Er<sub>2</sub>Fe<sub>2</sub>Ge<sub>2</sub>C (No. 12) by r2SCAN → density 8.88 g/cm³, energy above competing phases -43 meV/atom, states at Fermi level 0.27 per eV per atom
Sc3Ni2Si3 (Cmcm) by r2SCAN → density 4.47 g/cm³, energy above competing phases -3 meV/atom, cohesive energy 5.33 eV/atom, states at Fermi level 0.31 per eV per atom
ZnNi<sub>2</sub>O<sub>4</sub> (No. 88) by r2SCAN → density 5.99 g/cm³, energy above competing phases -36 meV/atom, cohesive energy 4.44 eV/atom
Pt<sub>5</sub>AlP (No. 123) by r2SCAN → density 16.40 g/cm³, energy above competing phases -31 meV/atom, cohesive energy 5.72 eV/atom, states at Fermi level 0.12 per eV per atom
Si<sub>2</sub>Se (No. 63) by r2SCAN → density 3.17 g/cm³, energy above competing phases 58 meV/atom, cohesive energy 4.16 eV/atom
w-InN by r2SCAN → density 6.86 g/cm³, cohesive energy 3.69 eV/atom [experiment: density = 6810 kg/m³ (wurtzite, 300 K), cohesive energy = 3.86 eV per atom (heats of formation)]
Sb2TeSe2 (C2/m) by r2SCAN → density 5.61 g/cm³, energy above competing phases 12 meV/atom, cohesive energy 2.71 eV/atom
ZrMnGe (No. 62) by r2SCAN → density 7.10 g/cm³, energy above competing phases 6 meV/atom, cohesive energy 4.97 eV/atom, states at Fermi level 0.26 per eV per atom